At the r²SCAN level, C₃Si₂Ta₄ (P3̄m1, trigonal) (rich: C) shows a γ (most stable face and termination, C-rich limit) of 1.51 J/m^2 and a Φ (lowest-energy face, lowest-energy termination, C-rich limit) of 5.31 eV.
At the r²SCAN level, C₂Pt₂W₃ (P6₃/mmc, hexagonal) (rich: C) shows a γ (most stable face and termination, C-rich limit) of 1.87 J/m^2 and a Φ (lowest-energy face, lowest-energy termination, C-rich limit) of 4.98 eV.
At the r²SCAN level, CHfTi₂ (Cmmm, orthorhombic) shows a γ (most stable face and termination, C-rich limit) of 2.12 J/m^2 and a Φ (lowest-energy face, lowest-energy termination, C-rich limit) of 4.23 eV.
At the r²SCAN level, CTaZr (C2/m, monoclinic) shows a γ (most stable face and termination, C-rich limit) of 2.21 J/m^2 and a Φ (lowest-energy face, lowest-energy termination, C-rich limit) of 4.64 eV.
At the r²SCAN level, C₃NTa₄ (Pm3̄m, cubic) shows a γ (most stable face and termination, C-rich limit) of 1.44 J/m^2 and a work function Φ of the most stable surface in its lowest-energy termination (C-rich limit) of 3.43 eV.
At the r²SCAN level, W6Re2PtC7 (P-6m2) (rich: C) shows a γ (most stable face and termination, C-rich limit) of 1.90 J/m^2 and a Φ (lowest-energy face, lowest-energy termination, C-rich limit) of 5.57 eV.
At the r²SCAN level, C₃Ta₂ (R3̄m, rhombohedral) (rich: C) shows a γ (most stable face and termination, C-rich limit) of 1.34 J/m^2 and a Φ (lowest-energy face, lowest-energy termination, C-rich limit) of 4.00 eV.
According to r²SCAN, C₂Ta₃ (P3̄m1, trigonal) has a γ (most stable face and termination, C-rich limit) of 2.47 J/m^2 and a Φ (lowest-energy face, lowest-energy termination, C-rich limit) of 4.84 eV.
At the r²SCAN level, AsC₅Nb₂Zr₄ (P6₃/mmc, hexagonal) (rich: C) shows a γ (most stable face and termination, C-rich limit) of 1.31 J/m^2 and a Φ (lowest-energy face, lowest-energy termination, C-rich limit) of 5.53 eV.
According to r²SCAN, Zr4C3As (P63/mmc) (rich: C) has a γ (most stable face and termination, C-rich limit) of 1.51 J/m^2 and a Φ (lowest-energy face, lowest-energy termination, C-rich limit) of 5.13 eV.
At the r²SCAN level, AsC₂Ti₃ (P3̄m1, trigonal) shows a γ (most stable face and termination, C-rich limit) of 1.19 J/m^2 and a Φ (lowest-energy face, lowest-energy termination, C-rich limit) of 4.10 eV.